bare Ge(001)-2×1 surface, reaction N (adatom) + Ge (top layer) → N (top layer) + Ge (adatom) (an adatom's exchange into the top layer), 2.56 nm² cell; transition-state theory on rev-vdW-DF2//r2SCAN+rVV10 (remark: not checked against measurements; its electronic state is in doubt); log10 k (s⁻¹) for barrier crossing starting from an intermediate, 300 °C: 11.5; log10 k (s⁻¹) for barrier crossing starting from an intermediate, 400 °C: 11.7; log10 k (s⁻¹) for barrier crossing starting from an intermediate, 500 °C: 11.8
methylated amorphous SiO2 (a model of SiOCH), with 2.8 Si-CH3 and 1.4 OH per nm², carrying the product of C-H* + RuO4 → C-(RuO4·H)*, H2 adsorbed, 1.45 nm² cell; ωB97M-V//r2SCAN+rVV10 (remark: not checked against measurements; one patch of a glass that a learned potential made; the slab may have a lower form); adsorption energy of the intact molecule, negative when bound: -0.08 eV
monoclinic HfO₂, substitutional Cr impurity at the Hf site (Cr_Hf), net spin 3 μB at charge -1 and 4 μB at charge -2; DD-r2SCAN (remark: one vibration describes it poorly; such barriers missed their lab check, and real ones can be far lower); Marcus-theory energy barrier to electron capture, initial charge -1: 0.01 eV
Ru(C₆H₄NO₂)(H₂O)₄²⁺ (aq), octahedral, doublet, ligand bound by 1 carboxyl O and 1 ring N; ligand, in any protonation state: picolinate; B3LYP-D4/C-PCM with no outer waters; highest harmonic vibrational frequency: 3792 cm^-1
4H-SiC, substitutional As impurity at the Si site (As_Si), on the 2a site with 4 C neighbours at a mean 1.88 Å; HSE06; As–C nearest-neighbour bond length for charge +1: 1.91 angstrom; magnitude of the As displacement from its lattice site for defect charge +1: 0.01 angstrom
Si(OEt)4 adsorbed on Si(111), with one CH3 on each top Si atom, coverage 0.87 per nm², intact; r2SCAN+rVV10; adsorption-induced deformation energy of the surface: 0.01 eV; adsorbate deformation energy: 0.02 eV; interaction energy (E_int) of the distorted fragments, adsorbate and surface: -0.60 eV; change in nonlocal dispersion energy on adsorption: -0.44 eV
gaseous Al(CF3)2⁻, singlet, anion of: bis(trifluoromethyl)aluminium; ωB97X-D3(BJ); zero-point energy EZP: 0.692 eV
C₂H₄* dissociation to 2 CH₂* on the Si termination of Mo₅Si₃(110); rev-vdW-DF2 (remark: this method missed its lab check); energy barrier for the surface reaction from the adsorbed initial state: 1.42 eV; ETS relative to the gas-phase reactant: -0.03 eV
Si₃N₄ in P6₃/m, no. 176, β-Si3N4-type structure, in biaxial tension in (10-10), equal strains in the plane, free along its normal; r2SCAN; εzz at εxx = εyy = 0.8%: -0.6 %; εzz at εxx = εyy = 2%: -1.4 %; εzz at εxx = εyy = 4%: -2.8 %; εzz at εxx = εyy = 6%: -4.2 %; εzz at εxx = εyy = 8%: -5.6 %; εzz at εxx = εyy = 10%: -7.0 %
Cl adsorbed on clean Ru(0001), coverage 15.9 nm⁻², reaction Cl(g) → Cl(surface), 0.76 nm² cell; r2SCAN+rVV10 (remark: this method missed its lab check; a rebuilt layer, which a real surface needn't reach); mean energy change of the reaction on going from zero to this coverage: -2.91 eV
gallium- and lanthanum-codoped wurtzite AlN, with 4.17% and 4.17% of cation sites occupied, respectively, stress-free, one quasi-random Al44Ga2La2N48 cell; r2SCAN+rVV10 (remark: this method missed its lab check); basal-plane high-frequency permittivity ε∞,11, 3 ∥ c: 4.49; optical dielectric constant along the c-axis: 4.63
gaseous Si(SiH3)⁻, triplet, anion of: (silyl)silicon; r2SCAN-D4//ωB97X-D3(BJ) (remark: the singlet is spin-contaminated, so the true gap is probably about twice this); singlet–triplet splitting ΔEST (singlet minus triplet, no ZPE): 0.16 eV